Computed values

With r2SCAN+rVV10, we obtain for W₂MoSe₂S₄ [#187] a ρ of 7.10 g cm⁻³. Calculations on Y₆Ru₅In [#65] with r²SCAN yield an indium electric field gradient (Vzz) of 1.34 ×10²¹ V/m², a quadrupole asymmetry parameter for indium of 0.81, a modulus of the indium nuclear quadrupole coupling e²Qq/h of 25.0 MHz and a frequency of the uppermost In NQR line of 3.94 MHz.